We ran DFT (r2SCAN) on KO2Tl [R-3m] and found that its K/G is 2.60, its speed of longitudinal sound waves is 4.21 km/s, its transverse acoustic velocity is 2.12 km/s, its mean acoustic wave velocity is 2.38 km/s, its Debye temp. is 283 K and its minimum lattice thermal conductivity is 0.75 W m⁻¹ K⁻¹.
When WPt12Ga3 [P4/mmm] is calculated with DFT (r2SCAN) (remark: metallic, and in good metals electrons carry most of the heat), the K/G is 2.93, the speed of longitudinal sound waves is 4.32 km/s, the transverse acoustic velocity is 2.10 km/s, the mean acoustic wave velocity is 2.35 km/s, the Debye temp. is 284 K and the minimum lattice thermal conductivity is 0.78 W m⁻¹ K⁻¹.
When NiO4Te [P21/c] is calculated with r²SCAN+U, the K/G is 1.76, the speed of longitudinal sound waves is 6.77 km/s, the transverse acoustic velocity is 3.85 km/s, the mean acoustic wave velocity is 4.28 km/s, the Debye temp. is 573 K and the minimum lattice thermal conductivity is 1.6 W m⁻¹ K⁻¹.
When BaLa2MnSe5 [I4/mcm] is calculated with r²SCAN+rVV10, the K/G is 1.97, the speed of longitudinal sound waves is 3.90 km/s, the transverse acoustic velocity is 2.14 km/s, the mean acoustic wave velocity is 2.39 km/s, the Debye temp. is 236 K and the minimum lattice thermal conductivity is 0.50 W m⁻¹ K⁻¹.
We ran r²SCAN+rVV10 on ClCs3O [Pnma] and found that its K/G is 2.47, its speed of longitudinal sound waves is 2.57 km/s, its transverse acoustic velocity is 1.32 km/s, its mean acoustic wave velocity is 1.47 km/s, its Debye temp. is 136 K and its minimum lattice thermal conductivity is 0.28 W m⁻¹ K⁻¹.
We ran DFT (r2SCAN) on Ca3InZn [Cmcm] (remark: metallic, and in good metals electrons carry most of the heat) and found that its K/G is 1.57, its speed of longitudinal sound waves is 4.02 km/s, its transverse acoustic velocity is 2.36 km/s, its mean acoustic wave velocity is 2.62 km/s, its Debye temp. is 252 K and its minimum lattice thermal conductivity is 0.51 W m⁻¹ K⁻¹.
When manganese tris(metaphosphate) [Cc] is calculated with r²SCAN+U, the K/G is 2.06, the speed of longitudinal sound waves is 5.39 km/s, the transverse acoustic velocity is 2.92 km/s, the mean acoustic wave velocity is 3.26 km/s, the Debye temp. is 418 K and the minimum lattice thermal conductivity is 1.2 W m⁻¹ K⁻¹.
We ran DFT (r2SCAN) on layered LiO2Rh and found that its K/G is 2.35, its speed of longitudinal sound waves is 5.81 km/s, its transverse acoustic velocity is 3.03 km/s, its mean acoustic wave velocity is 3.39 km/s, its Debye temp. is 478 K and its minimum lattice thermal conductivity is 1.5 W m⁻¹ K⁻¹.
When In3S3Se [I-43m] is calculated with DFT (r2SCAN) (remark: metallic, and in good metals electrons carry most of the heat), the K/G is 1.90, the speed of longitudinal sound waves is 4.14 km/s, the transverse acoustic velocity is 2.30 km/s, the mean acoustic wave velocity is 2.57 km/s, the Debye temp. is 268 K and the minimum lattice thermal conductivity is 0.60 W m⁻¹ K⁻¹.
We ran r²SCAN+U on α-PbO2-type manganous fluoride and found that its K/G is 3.17, its speed of longitudinal sound waves is 5.36 km/s, its transverse acoustic velocity is 2.52 km/s, its mean acoustic wave velocity is 2.84 km/s, its Debye temp. is 361 K and its minimum lattice thermal conductivity is 1.1 W m⁻¹ K⁻¹. Experiment gives MnF2 (rutile type, P42/mnm) a Debye temperature of 367 K (derived from elastic constants). Experiment gives MnF2 (rutile, P42/mnm) a longitudinal speed of sound of 5.779 km/s (300 K, Hill average of single-crystal constants, pulse ultrasonic) and a transverse speed of sound of 2.802 km/s (298 K, isotropic Hill average from single-crystal elastic constants, ultrasonic pulse).
We ran DFT (r2SCAN) on CaIn3Pt2 [Pn-3m] (remark: metallic, and in good metals electrons carry most of the heat) and found that its K/G is 4.60, its speed of longitudinal sound waves is 3.42 km/s, its transverse acoustic velocity is 1.41 km/s, its mean acoustic wave velocity is 1.59 km/s, its Debye temp. is 166 K and its minimum lattice thermal conductivity is 0.43 W m⁻¹ K⁻¹.
When La9Mg2Sc [P4/mmm] is calculated with DFT (r2SCAN) (remark: metallic, and in good metals electrons carry most of the heat), the K/G is 1.46, the speed of longitudinal sound waves is 3.12 km/s, the transverse acoustic velocity is 1.86 km/s, the mean acoustic wave velocity is 2.06 km/s, the Debye temp. is 190 K and the minimum lattice thermal conductivity is 0.36 W m⁻¹ K⁻¹.